According to r2SCAN+SOC, ordered Zn0.5Cd0.5O (Cm, no. 8) has a volume per atom of 13.8 Å³ per atom.

At the r2SCAN+rVV10+SOC level, the (10-10) facet of Ba2MgSn6 (P-3m1, no. 164) (thickness t = 12.0 Å) (remark: doubtful) shows a D(E) averaged from about 0.2 eV below to about 0.2 eV above EF of 0.360 states/eV per atom.

At the r²SCAN level, Fr3Ag3Sb2 (R-3m, no. 166) shows an E_f of -0.39 eV atom⁻¹.

According to mBJ, a Si atom occupying a Ge lattice site (Si_{Ge}) in Hf2TiGeO8 (Cmmm, no. 65) (1/4 substitution) has a calculated widest band gap in the vicinity of the Fermi level of 3.166 eV and a calculated highest occupied to lowest unoccupied eigenvalue gap of 3.166 eV.

At the TPSS level, neutral antisite vanadium on the Nb sublattice in NbV2Ga2 (P4/mbm, no. 127) (relative to the pure elements, supercell of 30 atoms) (remark: doubtful: it includes the strain energy of another functional's geometry) shows a defect formation energy of 0.46 eV.

At the HSE level, SrSe3 (P-421m, no. 113) shows a strong-absorption onset (α = 10 μm⁻¹) of 2.901 eV, a R(589 nm) of 25.55 %, a refractive index at a wavelength of 589 nm of 3.044, an imaginary refractive index (589 nm) of 0.019, a refractive index at a wavelength of 193 nm of 2.086 and an imaginary refractive index (193 nm) of 1.704.

At the r²SCAN level, a sheet of GeSbTe3 (R3m) (3 layers) shows a D(E) averaged from about 0.2 eV below to about 0.2 eV above EF of 0.452 states/eV per atom.

According to r²SCAN, UB12 (Fm-3m, no. 225) has an E_f of -0.28 eV atom⁻¹. Experiment gives UB12 (Fm-3m) a formation enthalpy of -433.2 kJ/mol (298 K).